Computed values

orthorhombic CoIr2 (space group Immm, #71) by r2SCAN + SOC => magnetocrystalline anisotropy coefficient 0.79 MJ/m³, magnetic anisotropy ΔE 0.20 meV per magnetic atom, anisotropy field Ba 4.2 T
tetragonal GdCuOSe (space group P4/nmm, #129) by r2SCAN + SOC => magnetocrystalline anisotropy coefficient -0.33 MJ/m³, magnetic anisotropy ΔE -0.14 meV per magnetic atom
tetragonal VPd6Au (space group P4/mmm, #123) by r2SCAN + SOC => magnetocrystalline anisotropy coefficient 0.048 MJ/m³, magnetic anisotropy ΔE 0.036 meV per magnetic atom
tetragonal Mn3Ni12Sn (space group P4/mmm, #123) by r2SCAN + SOC => magnetocrystalline anisotropy coefficient 0.092 MJ/m³, magnetic anisotropy ΔE 0.0076 meV per magnetic atom, anisotropy field Ba 0.21 T, magnetic hardness parameter √(K/(μ₀M_s²)) 0.31, theoretical (BH)_max 149 kJ/m³
tetragonal BaMg2CoGa (space group P4/mmm, #123) by r2SCAN + SOC => magnetocrystalline anisotropy coefficient -0.11 MJ/m³, magnetic anisotropy ΔE -0.084 meV per magnetic atom
orthorhombic Mn4As3P (space group Pmm2, #25) by r2SCAN + SOC => magnetocrystalline anisotropy coefficient 0.0015 MJ/m³
orthorhombic NbCo6Al5 (space group Cmmm, #65) by r2SCAN + SOC => magnetocrystalline anisotropy coefficient 0.022 MJ/m³, magnetic anisotropy ΔE 0.0033 meV per magnetic atom
tetragonal BaCo2Ge2 (space group I4/mmm, #139) by r2SCAN + SOC => magnetocrystalline anisotropy coefficient 0.33 MJ/m³, magnetic anisotropy ΔE 0.10 meV per magnetic atom
NiPd5Zn2 (space group Pbam) by r2SCAN + SOC => magnetocrystalline anisotropy coefficient 0.026 MJ/m³, magnetic anisotropy ΔE 0.019 meV per magnetic atom
orthorhombic V3Rh5 (space group Cmmm, #65) by r2SCAN + SOC => magnetocrystalline anisotropy coefficient 0.029 MJ/m³, magnetic anisotropy ΔE 0.0066 meV per magnetic atom
orthorhombic VCo5Ni6 (space group Immm, #71) by r2SCAN + SOC => magnetocrystalline anisotropy coefficient 0.35 MJ/m³, magnetic anisotropy ΔE 0.024 meV per magnetic atom, anisotropy field Ba 0.85 T, magnetic hardness parameter √(K/(μ₀M_s²)) 0.64, theoretical (BH)_max 211 kJ/m³
CoRh3 (space group Imm2) by r2SCAN + SOC => magnetocrystalline anisotropy coefficient 0.13 MJ/m³, magnetic anisotropy ΔE 0.042 meV per magnetic atom
HfMnAu4 (space group C2/m) by r2SCAN + SOC => magnetocrystalline anisotropy coefficient 0.12 MJ/m³, magnetic anisotropy ΔE 0.078 meV per magnetic atom, anisotropy field Ba 0.60 T, magnetic hardness parameter √(K/(μ₀M_s²)) 0.79, theoretical (BH)_max 47 kJ/m³
Nb4FeSi (space group P4/mcc) by r2SCAN + SOC => magnetocrystalline anisotropy coefficient -0.087 MJ/m³, magnetic anisotropy ΔE -0.053 meV per magnetic atom
tetragonal Y3Co2Al5 (space group P4/mbm, #127) by r2SCAN + SOC => magnetocrystalline anisotropy coefficient 0.052 MJ/m³, magnetic anisotropy ΔE 0.030 meV per magnetic atom
Cs2InVBr6 (space group Fm-3m) by r2SCAN + SOC => magnetocrystalline anisotropy coefficient 0.092 MJ/m³, magnetic anisotropy ΔE 0.20 meV per magnetic atom
tetragonal Hf3MnNi12 (space group P4/mmm, #123) by r2SCAN + SOC => magnetocrystalline anisotropy coefficient -0.24 MJ/m³, magnetic anisotropy ΔE -0.15 meV per magnetic atom
Mg3FePd12 (space group P4/mmm) by r2SCAN + SOC => magnetocrystalline anisotropy coefficient -0.20 MJ/m³, magnetic anisotropy ΔE -0.30 meV per magnetic atom
rhombohedral NiIr2Pd (space group R-3m, #166) by r2SCAN + SOC => magnetocrystalline anisotropy coefficient -0.61 MJ/m³, magnetic anisotropy ΔE -0.21 meV per magnetic atom
tetragonal LiGaV4O8 (space group I-4, #82) by r2SCAN + SOC => magnetocrystalline anisotropy coefficient 0.25 MJ/m³, magnetic anisotropy ΔE 0.057 meV per magnetic atom
Y2MnCo3Ge4 (space group P-4m2) by r2SCAN + SOC => magnetocrystalline anisotropy coefficient -0.19 MJ/m³, magnetic anisotropy ΔE -0.098 meV per magnetic atom
hexagonal VNi3Pt3 (space group P6_3/m, #176) by r2SCAN + SOC => magnetocrystalline anisotropy coefficient -0.50 MJ/m³, magnetic anisotropy ΔE -0.071 meV per magnetic atom
orthorhombic K2NaFeO3 (space group Cmme, #67) by r2SCAN + SOC => magnetocrystalline anisotropy coefficient 0.0056 MJ/m³, magnetic anisotropy ΔE 0.0040 meV per magnetic atom
tetragonal NiPdPtZn (space group I-4m2, #119) by r2SCAN + SOC => magnetocrystalline anisotropy coefficient 1.46 MJ/m³, magnetic anisotropy ΔE 0.50 meV per magnetic atom, anisotropy field Ba 12 T, magnetic hardness parameter √(K/(μ₀M_s²)) 4.60, theoretical (BH)_max 17 kJ/m³
Fe5Ga2Al (space group I4/mmm) by r2SCAN + SOC => magnetocrystalline anisotropy coefficient 2.22 MJ/m³, magnetic anisotropy ΔE 0.28 meV per magnetic atom, anisotropy field Ba 3.9 T, magnetic hardness parameter √(K/(μ₀M_s²)) 1.18, theoretical (BH)_max 398 kJ/m³
tetragonal Co3RhAl4 (space group P4/mmm, #123) by r2SCAN + SOC => magnetocrystalline anisotropy coefficient -0.067 MJ/m³, magnetic anisotropy ΔE -0.013 meV per magnetic atom
tetragonal MnGe2O6 (space group P4_2/mnm, #136) by r2SCAN + SOC => magnetocrystalline anisotropy coefficient -0.15 MJ/m³, magnetic anisotropy ΔE -0.079 meV per magnetic atom
orthorhombic MnPd6In5 (space group Cmmm, #65) by r2SCAN + SOC => magnetocrystalline anisotropy coefficient 0.044 MJ/m³, magnetic anisotropy ΔE 0.056 meV per magnetic atom, anisotropy field Ba 0.43 T, magnetic hardness parameter √(K/(μ₀M_s²)) 0.92, theoretical (BH)_max 13 kJ/m³
ScVCu4Al2 (space group P4/mmm) by r2SCAN + SOC => magnetocrystalline anisotropy coefficient 0.079 MJ/m³, magnetic anisotropy ΔE 0.055 meV per magnetic atom
Ni9Zn2Ga (space group P4/mmm) by r2SCAN + SOC => magnetocrystalline anisotropy coefficient -0.081 MJ/m³, magnetic anisotropy ΔE -0.0074 meV per magnetic atom
rhombohedral Na2FeTeO6 (space group R3, #146) by r2SCAN + SOC => magnetocrystalline anisotropy coefficient 1.13 MJ/m³, magnetic anisotropy ΔE 0.86 meV per magnetic atom, anisotropy field Ba 7.4 T, magnetic hardness parameter √(K/(μ₀M_s²)) 3.13, theoretical (BH)_max 29 kJ/m³
tetragonal Pd12Pt3Ag (space group P4/mmm, #123) by r2SCAN + SOC => magnetocrystalline anisotropy coefficient -0.14 MJ/m³, magnetic anisotropy ΔE -0.014 meV per magnetic atom